First-principles data

AFQMC run on AlISe (C2/m, monoclinic) finished: cohesion energy = 3.476 eV atom⁻¹
AFQMC run on ClPSe (P2₁/m, monoclinic) finished: cohesion energy = 2.680 eV atom⁻¹
AFQMC run on AuCaSbSr (F4̄3m, cubic) finished: cohesion energy = 3.389 eV atom⁻¹
AFQMC run on CaO₂ (Immm, orthorhombic) finished: cohesion energy = 4.586 eV atom⁻¹